Simulation summary

At the r2SCAN+rVV10//rev-vdW-DF2 level, Zr(CH3CH(CH2)CH3)I3* -> ZrI3* + CH3CH(CH2)CH3* on D023-ZrAl3(110), Al terminated (remark: this method puts whole depositions too far uphill) shows a ΔEr (each adsorbed species calculated separately) of 0.23 eV.
At the DFT (r2SCAN) level, diffusion of the pair of substitutional Al and a vacancy on Si sites along the Σ5 (310)[001] symmetric tilt grain boundary in fluorite CoSi2 (remark: not checked against measurements; a lower path may exist) shows an energy barrier to migration along [001] of 2.30 eV, an energy barrier to migration along [1-30] of 2.41 eV, a lowest activation energy for migration along the boundary minus that in the bulk of 0.28 eV and a migration barrier in the easiest direction minus the bulk's, plus the segregation energy of -1.77 eV.
According to RPBE, germanium monotelluride (R3m) (polar rhombohedral structure, in tension along [10-11], other stresses relaxed) (remark: the same calculation in r2SCAN missed its lab check; the functionals may not fail in the same way) has an ideal tensile strength (first maximum of the true stress) of 0.86 GPa.
According to RPBE//r2SCAN+rVV10, the etch reaction InF3(s) + iPrOH(g) → InF2(OiPr)(g) + HF(g) of bulk InF3 (R-3c) (remark: only r2SCAN+rVV10 has a lab check's verdict) has an overall reaction energy per atom removed of 2.22 eV.
According to r2SCAN on HSE06 geometries, Li on Ga's site next to interstitial F in wurtzite GaN (P63mc) (charge -2, spin 1/2, about Cs symmetry, nucleus: N with 4 Ga at 1.93 to 1.97 Å, 2.76 Å from the atom with the most spin) (remark: in a test radical the isotropic part was over 25% off the all-electron value) has a ¹⁴N isotropic hyperfine coupling constant of 14.7 MHz and a ¹⁴N anisotropic hyperfine constant b (A∥ = a + 2b) of 3.93 MHz.
According to PBE0-D3(BJ)//ωB97X-D3(BJ), the bimolecular gas-phase exchange SiH3OCH3 + BH3 → SiH4 + BH2OCH3 (remark: not checked against measurements) has a molar reaction enthalpy ΔrH at T = 298 K of -77.5 kJ mol⁻¹.
According to HSE06 on r2SCAN geometries, a Zn atom (bonded to 4 O; 2.69 Å from the defect) at interstitial H (charge +1; as a hydroxyl; nearest metals Zn at 2.3 Å, Ga at 2.3 Å, Zn at 2.4 Å, Ga at 2.6 Å and Ga at 2.6 Å) in non-crystalline Ga-Zn oxide of metal composition Ga:Zn = 1:1 (remark: such values missed their lab check; a learned potential made the glass; the sign means little, as η is near 1) has a QCC C_Q for Zn-67 of 29.5 MHz.
At the LDA on rescaled PBEsol geometries level, the open step along [11-2] on the Ti-terminated (111) surface of titanium mononitride (Fm-3m) (unreconstructed, one layer high, from the vicinal (243) surface with terraces 8.9 Å wide, lowest-energy edge termination in PBEsol at midway chemical potentials, whose least coordinated atom is Ti with 3 neighbours, with 1 more N atom per period than the crystal and its terraces would have) (remark: such dipoles came out smaller than the few measured ones) shows a step-induced dipole moment μ per edge repeat (μ > 0 lowers the work function) of 0.817 D.
At the hybrid DFT (HSE06) level, chlorine at the phosphorus position in gallium(III) phosphide (net spin 1 μB at charge +1 and 0 μB at charge 0) (remark: one charge is never the lowest (negative U); such energies were too low in their lab check) shows an Eem for electron capture at q = +1 (vertical, if radiative) of 0.24 eV, an optical ionization energy (vertical) for electron detrapping from charge 0 of 2.18 eV, a vertical luminescence energy for valence-band hole capture, initial defect charge 0 of 0.08 eV and a vertical hole photoionization energy of the defect in charge state +1 of 2.02 eV.
At the r2SCAN with HSE06 band edges + a polaron self-interaction correction level, Ca on Si's site in ZrSiO4 (I41/amd) (remark: the host's gap may be too narrow; the carriers probably lie mostly on the host's atoms) shows a (2-/-) thermodynamic transition level above the valence band edge of 2.34 eV and a (2-/-) thermodynamic transition level below the conduction band edge of 4.11 eV.
At the DFT (r2SCAN) level, lanthanum at the hafnium position complexed with the hydrogen interstitial in monoclinic hafnia (P21/c) (charge +1, C1 symmetry, local vibrational mode: the highest of 2, mainly a stretch of O-H) (remark: rough, as the stretch pulls hard on its neighbours) shows a mode frequency (harmonic) of 3498 cm-1, an ω_harm (defect H → D) of 2542 cm-1 and a harmonic vibrational frequency with ¹⁸O substituted for ¹⁶O at an O site 0.98 Å from the defect H atom of 3487 cm-1.
At the DD-PBE0 on r2SCAN+rVV10 geometries level, Ruddlesden-Popper Sr5Ti4O13 with 1 Ba for Sr in 2 formula units (stress-free, space group Amm2) (remark: not checked against measurements; its symmetry isn't settled) shows a computed band-gap energy of 3.3 eV.
At the binary-encounter-Bethe (BEB) theory on G0W0 levels//ωB97X-D3(BJ) level, gaseous Si(CF3)Cl (name: chloro(trifluoromethyl)silicon) (remark: not checked against measurements) shows an electron energy E_max at peak ionization cross section of 88 eV.
According to HSE06 on r2SCAN geometries, W on Si's site at the Si core of the Frank partial of vacancy type in SiC (P63mc) (4H polytype, Burgers vector 1/4[0001], line along ⟨11-20⟩, fault plane (0001), lowest core structure found, one defect per 12.3 Å of line) (remark: not checked against measurements) has a stable q (core site, EF − EV = Eg/2) of 0.00 e, a lowest-formation-energy charge state in the bulk crystal, EF at midgap of 1 e, a Fermi level above the bulk VBM at which the defect at the core changes between charge states +2 and +1 of 0.78 eV, a Fermi level above the bulk VBM at which the defect at the core changes between charge states +1 and 0 of 1.37 eV, a Fermi level above the bulk VBM at which the defect at the core changes between charge states 0 and -1 of 2.03 eV and a bulk defect level (+2/+1) above Ev of 1.03 eV.
At the RPBE//rev-vdW-DF2 level, the reaction MoH2Cp2* + O* → MoH2(cyclo[CCHCHCHCH])(Cp)* + OH* on Mo(111) (remark: this method puts whole depositions too far uphill; an adsorbate's ring lies on the surface, and has nearly left its metal) shows a ΔEr (each adsorbed species calculated separately) of -0.04 eV.
According to HISS, S substituting for O near the interface of amorphous HfO2 on single-layer WS2 (0.7 Å into the amorphous HfO2 from interface 1, at a site bonded to 2 Hf) (remark: one site in one model; a metastable level in HSE06; not converged with the cell's size; the same calculation in HSE06 missed its lab check) has a defect level (+2/+1) above the valence band edge of monolayer WS2 of 1.26 eV.